Simulation summary

crystal	space group	system	theory	remark	A_iso(¹¹⁵In) [MHz]	¹¹⁵In dipolar hyperfine coupling T (A∥ = A_iso + 2T) [MHz]
bixbyite indium sesquioxide	#206	In-site Al, charge +1, spin 1/2, on the In site with 6 O at a mean 2.19 Å, about C2 symmetry, nucleus: In with 6 O at 2.17 to 2.25 Å, 4.84 Å from the atom with the most spin, mean of 2 alike	DD-PBE0 on HSE06 geometries	the isotropic part lacks core polarization	-7.33	0.28
indium gallium zinc oxide	#10	zinc divacancy, Ga and Zn ordered in rows, charge -1, spin 1/2, about C1 symmetry, nucleus: In with 6 O at 2.08 to 2.27 Å, 4.67 Å from the atom with the most spin	r2SCAN on HSE06 geometries	the isotropic part lacks core polarization	-0.40	0.78
zinc-blende InP	F-43m	vacancy of P, charge +2, spin 1/2, about C3v symmetry, nucleus: In with 3 P at 2.51 Å, 4.64 Å from the atom with the most spin	HSE06	this charge is never the stable one; the isotropic part lacks core polarization	58.3	33.3
4H-carborundum	-	Si-site In, 4H polytype, charge 0, spin 1/2, on the hexagonal site of Si, about C1 symmetry, nucleus: In with 4 C at 2.10 to 2.18 Å, part of the defect, 2.18 Å from the atom with the most spin	DD-PBE0 on HSE06 geometries	the isotropic part lacks core polarization	-233	61.4